{"formula": "Pb₂GaNbO₆", "sg": "P4/mmm, no. 123", "xc": "GGA-PBE", "remark": "doubtful: it includes the strain energy of another functional's geometry", "enthalpy of formation [eV atom⁻¹]": -1.84}
{"formula": "HfNbCN", "sg": "P3m1, no. 156", "xc": "PET-OMat-S (machine-learned potential)", "enthalpy of formation [eV atom⁻¹]": -1.07}
{"formula": "YGa₂AlN₄", "sg": "P4̄2m, no. 111", "xc": "SevenNet-l3i5 (machine-learned potential)", "enthalpy of formation [eV atom⁻¹]": -0.82}
{"formula": "CuPtSb", "sg": "F4̄3m, no. 216", "xc": "GGA-PBE", "enthalpy of formation [eV atom⁻¹]": -0.22}